We ran DFT-LDA on MnRhCoAl (F-43m) and found that its bulk modulus B0 is 230 GPa. We ran DFT (PBEsol) on Mg2C (Fm-3m) and found that its bulk modulus B0 is 96 GPa. Measurements on Mg2C (Fm-3m) find a bulk modulus of 87 GPa (cubic). When orthorhombic BCCoSc (Pmm2) (1/1 superlattice) is calculated with MACE-MPA-0 (machine-learned potential), the bulk modulus B0 is 135 GPa. We ran MACE-MPA-0 (machine-learned potential) on BaPtGaSnGe (Aem2) (1 + 1 superlattice) and found that its bulk modulus B0 is 63 GPa. When monoclinic Mo₅Nb₂W₅ (P2/c) (2/2 superlattice) is calculated with DFT (PBEsol), the bulk modulus B0 is 281 GPa. We ran SevenNet-l3i5 (machine-learned potential) on tetragonal LaORh₂Si₂ (I4/mmm) and found that its bulk modulus B0 is 155 GPa. We ran DFT (PBEsol) on orthorhombic Pd₂V (Immm) and found that its bulk modulus B0 is 223 GPa. When monoclinic CoIr₂PdSi₄ (Pm) is calculated with SevenNet-l3i5 (machine-learned potential), the bulk modulus B0 is 169 GPa. We ran PET-OMat-S (machine-learned potential) on monoclinic BiLaLi₂Se₄ (P2/m) and found that its bulk modulus B0 is 36 GPa. We ran r2SCAN meta-GGA on cubic Co₂MgNb (Fm-3m) and found that its bulk modulus B0 is 157 GPa. We ran PET-OMAD-S (machine-learned potential) on tetragonal AuCdTi₄ (P4/mmm) (1/1 superlattice) and found that its bulk modulus B0 is 107 GPa. We ran PET-OMAD-S (machine-learned potential) on monoclinic Ba₃Ca₃S₅ (Cm) (1/1 superlattice) and found that its bulk modulus B0 is 43 GPa. We ran DFT (PBEsol) on RbCsKCu3P2 (R3m) (1 + 1 superlattice) and found that its bulk modulus B0 is 26 GPa. When Mo2RhCo (I4/mmm) is calculated with PET-OMat-S (machine-learned potential), the bulk modulus B0 is 243 GPa. We ran r2SCAN+rVV10 on galena (PbS) and found that its bulk modulus B0 is 61 GPa. In the lab, it shows a bulk modulus of 52.88 GPa (galena, 298 K). When BaSrCaMgCd2Sb2As2 (Cm) (1 + 1 superlattice) is calculated with MACE-MPA-0 (machine-learned potential), the bulk modulus B0 is 39 GPa. We ran PET-OMat-S (machine-learned potential) on monoclinic As₂In₄PSb (Cm) (1/1 superlattice) and found that its bulk modulus B0 is 46 GPa. When Cd2ZnHgS4 (Pc) (2 + 2 superlattice) is calculated with PET-OMat-S (machine-learned potential), the bulk modulus B0 is 55 GPa. When rhombohedral AcClHI (R3m) is calculated with rVV10, the bulk modulus B0 is 26 GPa. We ran PET-OMat-S (machine-learned potential) on orthorhombic Ag₄BaMg₆Sr (Pmma) (2/2 superlattice) and found that its bulk modulus B0 is 36 GPa. We ran SevenNet-0 (machine-learned potential) on orthorhombic CoPtRhW (Ama2) (1/1 superlattice) and found that its bulk modulus B0 is 241 GPa. When Ti4ZnRh (P4/mmm) (1 + 1 superlattice) is calculated with PET-MAD-S 1.6 (machine-learned potential), the bulk modulus B0 is 123 GPa. We ran MACE-MPA-0 (machine-learned potential) on monoclinic Cu₄Pd₃Pt₃ (P2/c) (2/2 superlattice) and found that its bulk modulus B0 is 173 GPa. We ran MACE-MPA-0 (machine-learned potential) on tetragonal BiSbTe₂U₂ (P-4m2) (1/1 superlattice) and found that its bulk modulus B0 is 59 GPa. We ran MACE-MPA-0 (machine-learned potential) on cubic InNi₄Sb (F-43m) and found that its bulk modulus B0 is 127 GPa. We ran EAM (force field) on monoclinic AgAuCu₄ (C2/m) (2/2 superlattice) and found that its bulk modulus B0 is 115 GPa. We ran PET-OMat-S (machine-learned potential) on tetragonal GeMg₂N₄Si (I-4) and found that its bulk modulus B0 is 155 GPa. We ran MACE-MPA-0 (machine-learned potential) on rhombohedral AsGa₄PSb₂ (R-3m) (2/2 superlattice) and found that its bulk modulus B0 is 54 GPa. We ran MACE-MPA-0 (machine-learned potential) on trigonal Cu₂O₄ScTl (P-3m1) (1/1 superlattice) and found that its bulk modulus B0 is 114 GPa. We ran MACE-MPA-0 (machine-learned potential) on orthorhombic IrNiP₂Ta₂ (Pmn2₁) (2/2 superlattice) and found that its bulk modulus B0 is 266 GPa. We ran PET-MAD-S 1.6 (machine-learned potential) on rock-salt PbSe (Fm-3m) and found that its bulk modulus B0 is 48 GPa. As measured, it has a bulk modulus of 47.7 GPa (cubic, from elastic constants). We ran SevenNet-0+D3(BJ) (machine-learned potential) on tetragonal AgGaS₂ (P-4m2) and found that its bulk modulus B0 is 65 GPa. In experiments on AgGaS2 (I-42d), the bulk modulus is 60 GPa (isothermal, static compression).